Sc4FeAu3 [P4/mmm] was studied in r2SCAN, where its permittivity at 633 nm (ε1) equals -3.8 and its permittivity at 633 nm (ε2) equals 7.7.
Within r2SCAN, Gd5In3 [I4/mcm] is found to have an electrons per atom (filled shells, Gd 5d) of 2.0, a band centre from the Fermi level (filled shells, Gd 5d) of -1.31 eV, an electrons per atom (filled shells, Gd 4f) of 7.0, a band centre from the Fermi level (filled shells, Gd 4f) of -5.55 eV, an electrons per atom (filled shells, In 5s) of 1.2 and a band centre from the Fermi level (filled shells, In 5s) of -5.34 eV.
Within r2SCAN, Sc6HfZr2 [C2/m] is found to have a site moments (Hf) of 0.05 μB and a site moments (Zr) of 0.03 μB.
Within r2SCAN+rVV10, PaCl4 [I41/amd] is found to have a bulk modulus of 41 GPa.
Within r2SCAN, LiVSeS [P6_3mc] is found to have an energy of formation of -1.22 eV per atom.
K2TcI6 (potassium hexaiodotechnetate) [P2_1/c] was studied in r2SCAN+rVV10, where its hole mass (at 6° from the normal to the ab plane) equals 2.5 m_e, its hole mass (at 6° from a) equals 3.5 m_e and its hole mass (along b) equals 3.9 m_e.
CaLa2FeO6 [C2/m] was studied in r2SCAN+U, where its elastic constant (C46) equals -0.6 GPa.
Within r2SCAN, Ac2CrO6 [C2/c] is found to have a r2SCAN gap without the coupling of 2.02 eV.